Calculations on O on Si's site at the intrinsic stacking fault on (111) in SiC (space group F-43m) (charge 0, relative to its site in the bulk) with r2SCAN (VASP) (remark: not checked against measurements) yield a site energy (0.3 Å from the fault's middle towards the cation face, in hexagonal stacking) of -0.026 eV, a site energy (2.2 Å from the fault's middle towards the anion face, in hexagonal stacking) of 0.009 eV, a site energy (2.8 Å from the fault's middle towards the cation face, in cubic stacking) of 0.044 eV, a site energy (4.7 Å from the fault's middle towards the anion face, in cubic stacking) of 0.019 eV and a site energy (12.3 Å from the fault's middle towards the anion face, in cubic stacking) of -0.001 eV. With HSE06 on r2SCAN geometries (VASP), we obtain for Zr replacing B at the coherent twin interface with (111) twin plane in cubic BAs (space group F-43m) (rotational twin, q = +1, referenced to the corresponding bulk site on the polar fault's low-energy side) (remark: not checked against measurements; uncertain by about 0.005 eV from the potential step across the fault) a site energy (1.1 Å from the fault's middle towards the anion face, in hexagonal stacking) of 0.215 eV and a site energy (1.7 Å from the fault's middle towards the cation face, in cubic stacking) of -0.075 eV. With r2SCAN (VASP), we obtain for an Ag vacancy at the coherent (111) twin boundary in cubic Ag (space group Fm-3m) (bulk site taken as the zero of energy) (remark: not checked against measurements) a site energy (0.0 Å from the fault's middle, in hexagonal stacking) of -0.001 eV, a site energy (2.4 Å from the fault's middle, in cubic stacking) of -0.001 eV and a site energy (4.8 Å from the fault's middle, in cubic stacking) of 0.002 eV. Calculations on interstitial lithium at an intrinsic stacking fault on the (111) plane of cubic aluminum nitride (AlN) (space group F-43m) (charge state +1, relative to its most stable bulk site on the lower-energy side of the polar fault) with HSE06 on r2SCAN geometries (VASP) (remark: not checked against measurements; uncertain by about 0.02 eV from the potential step across the fault) yield a site energy (1.4 Å from the fault's middle towards the cation face, beside 3 N) of 0.511 eV and a site energy (4.1 Å from the fault's middle towards the cation face, beside 4 N) of -0.003 eV. With PBEsol on rescaled r2SCAN geometries (VASP), we obtain for the Se vacancy at the I2 stacking fault on (0001) in CdSe (space group P63mc) (charge 0, relative to its site in the bulk) (remark: not checked against measurements) a site energy (0.4 Å from the fault's middle towards the anion face, in cubic stacking) of 0.028 eV, a site energy (3.1 Å from the fault's middle towards the cation face, in cubic stacking) of 0.033 eV and a site energy (4.0 Å from the fault's middle towards the anion face, in hexagonal stacking) of -0.006 eV. With RPBE on rescaled r2SCAN geometries (VASP), we obtain for Ru replacing Al at the coherent twin interface with (111) twin plane in cubic Al₃Sc intermetallic (space group Pm-3m) (mirror twin, relative to the corresponding bulk site) (remark: not checked against measurements) a site energy (0.0 Å from the fault's middle, beside 8 Al and 4 Sc) of -0.189 eV and a site energy (2.3 Å from the fault's middle, beside 8 Al and 4 Sc) of 0.050 eV.